{"formula": "Hg2AgAlS4", "sg": "I-42m", "xc": "PBEsol", "minimum optical phonon frequency ω_min at the Γ point (imaginary modes negative) [cm⁻¹]": 27.79}
{"formula": "Zn₂Ge", "sg": "Fm3̄m", "xc": "r²SCAN", "minimum optical phonon frequency ω_min at the Γ point (imaginary modes negative) [cm⁻¹]": 128.9}
{"formula": "AlIrF₆", "sg": "R3̄", "xc": "PET-OMat-S (machine-learned potential)", "minimum optical phonon frequency ω_min at the Γ point (imaginary modes negative) [cm⁻¹]": 145.6}
{"formula": "Mn2Pt3", "sg": "I4/mmm", "xc": "PET-OMat-S (machine-learned potential)", "remark": "not the ground state", "minimum optical phonon frequency ω_min at the Γ point (imaginary modes negative) [cm⁻¹]": 65.17}